DFT results

SrCrO2 (P4/mmm) (+2% biaxial strain in the (100) plane) was studied in vdW-DF2, where its magnetic moment equals 0.00 μB/atom. MnMoO4 (P4/nbm) was studied in r²SCAN (remark: not the ground state), where its magnetic moment equals 0.83 μB/atom. Within HSE, hexagonal MnS2 (P63mc, no. 186) ((0001)-plane biaxial strain: -2.4%) is found to have a magnetic moment of 1.00 μB/atom. hexagonal Fe6GaGe (P-6m2, no. 187) ((0001)-plane biaxial strain: -1%) was studied in WC, where its magnetic moment equals 1.61 μB/atom. rhombohedral RbCeS2 (R-3m, no. 166) (+6.75% shear, axes [11-20] and [0001]) was studied in GGA-PBEsol, where its magnetic moment equals 0.25 μB/atom. Within r2SCAN-L, NiAgIr6 (P4/mmm) (on the lattice of PtAgIr6) is found to have a magnetic moment of 0.47 μB/atom. trigonal CoPt (P-3m1, no. 164) was studied in LAK, where its magnetic moment equals 1.17 μB/atom. When CoPt (tetragonal, P4/mmm) is measured, the saturation moment per atom is 1.18 μB (low temperature). Fe2NiB (Pnma) was studied in GGA-PBEsol, where its magnetic moment equals 0.96 μB/atom. tetragonal Ba2Fe2OSe2F2 (I4/mmm, no. 139) was studied in HSE, where its magnetic moment equals 0.89 μB/atom. Within DFT-LDA, cubic CrFe3Se4 (P-43m, no. 215) (remark: doubtful) is found to have a magnetic moment of 0.96 μB/atom. tetragonal FePd5Sb (P4/mmm, no. 123) (ε_[110] = -2.25%, uniaxial) was studied in r²SCAN, where its magnetic moment equals 0.00 μB/atom. Within DFT-LDA, tetragonal FeCo5Zn2 (I4/mmm, no. 139) is found to have a magnetic moment of 1.10 μB/atom. Within LDA+U, orthorhombic MgVO3 (Cmcm, no. 63) ((010)-plane biaxial strain: -1%) is found to have a magnetic moment of 0.20 μB/atom. Within DFT-LDA, monoclinic CrPTe3 (C2/m, no. 12) is found to have a magnetic moment of 0.55 μB/atom. Within GGA-PBEsol, trigonal Zr2PdMn3Al2 (P3m1, no. 156) ((10-10)-plane biaxial strain: -0.8%) is found to have a magnetic moment of 0.91 μB/atom. cubic MnIrCoGe (F-43m, no. 216) was studied in r²SCAN, where its magnetic moment equals 1.25 μB/atom. Within r²SCAN, Fe2NiSn (P4/mmm) (on the lattice of Ir2NiSn) is found to have a magnetic moment of 1.54 μB/atom. Within r²SCAN, orthorhombic Rh3Co13 (Cmm2, no. 35) is found to have a magnetic moment of 1.61 μB/atom. Within GGA-PBEsol, tetragonal ordered NdIn0.5Ga0.5 (P4/mmm, no. 123) is found to have a magnetic moment of 1.85 μB/atom. cubic PuAl3 (Pm-3m, no. 221) ((001)-plane biaxial strain: +3%) was studied in vdW-DF-cx+SOC, where its magnetic moment equals 0.00 μB/atom. monoclinic MnRuIr4 (P2/m, no. 10) was studied in GGA-PBEsol, where its magnetic moment equals 0.28 μB/atom. tetragonal Pd2Ni (I4/mmm, no. 139) (AFM, alternating (001) planes) was studied in GGA-PBEsol, where its magnetic moment equals 0.00 μB/atom. orthorhombic TiVCr2N4 (Pmm2, no. 25) was studied in r²SCAN (remark: doubtful), where its magnetic moment equals 0.39 μB/atom. Within HSE, SrMnNiGe2 (F222) (I-4m2 order) is found to have a magnetic moment of 0.73 μB/atom.